Simulation summary

formula, symmetry, system, functional, remark, electron affinity [eV]
tungsten molybdenum tin sulfide WMo2SnS8, Pm, "2D sheet, 2L", mBEEF, -, 6.1
MoSSe, R3m, "sheet, 4 layers", MS1, doubtful, 3.6